According to WC, ordered Ba0.75Sr0.25O (Cmmm) has a calculated band gap of 1.96 eV.
According to HSE06 hybrid DFT, V3Mo3Sn2 (R32) (on the lattice of V3Mo3Ge2) has a calculated band gap of 0.00 eV.
According to HSE06 hybrid DFT, Cd2Zn3S2Se3 (Imm2) (biaxially strained by +1.5% in the (001) plane) has a calculated band gap of 2.04 eV.
At the r²SCAN0 level, AgAuI2 (P63/mmc) shows a calculated band gap of 3.18 eV.
At the ωB97X level, Te2As2S (R-3m) (at 1 GPa) shows a calculated band gap of 4.98 eV.
At the HSE06 hybrid DFT level, TiPt2Al (Fm-3m) shows a calculated band gap of 0.00 eV.
According to sX-LDA, SrCuN (P4_2/mmc) (in the unit cell of CaCuN) has a calculated band gap of 0.49 eV.
At the HSE06 hybrid DFT level, ordered HgSe0.5Te0.5 (R3m) (biaxially strained by +1.5% in the (11-20) plane) shows a calculated band gap of 0.00 eV.